First-principles data

According to rev-vdW-DF2//r²SCAN+rVV10, the reaction Si-H* + Mo(PhEt)2 → Si-Mo(PhEt)(PhEt·H)* (Mo(PhEt)2 = bis(ethylbenzene)molybdenum) on Si(100)-(2×1), with one H on each dimer atom (1.18 nm² cell) (remark: r2SCAN+rVV10 missed its lab check on barriers; a lower path may exist; an electron probably moves on adsorption; crowded by its periodic images; the saddle may be that of another motion) has an E$_{a}$ from the adsorbed state of 1.40 eV.
According to ωB97M-V//r²SCAN+rVV10, the reaction O-HfBr3* + H → O-HfBr2* + HBr (ligand's removal by a hydrogen atom; following O-H* + HfBr4 → O-HfBr3* + HBr; the grafted Hf is bonded to one O and one OH of the surface) on α-cristobalite SiO$_{2}$(101) with 4.9 single Si-OH groups per nm² (cell cross-section 1.63 nm² parallel to the surface) (remark: not checked against measurements; a lower path may exist) has an activation barrier from the adsorbed state of 0.66 eV, a transition-state energy relative to the separated reactants of 0.68 eV, a reverse barrier from the adsorbed products of 0.34 eV and an overall energy barrier including desorption (largest rise from any state to a later one) of 0.68 eV.